## amorphous In-Zn mixed oxide with a molar In-to-Zn ratio of 1:5, In atom (bonded to 6 O at 2.14 to 2.47 Å), defect-free, quenched sample 1
r2SCAN results
remark: such values missed their lab check, which had only other elements; a learned potential made the glass
¹¹⁵In NMR quadrupolar coupling parameter C_Q: 178 MHz
EFG asymmetry parameter η: 0.64